Computed values

When an AgBi3O4Br2(110) slab (Amm2) (5.9 Å thick) is calculated with HSE06, the electron affinity (EA) is 2.69 eV.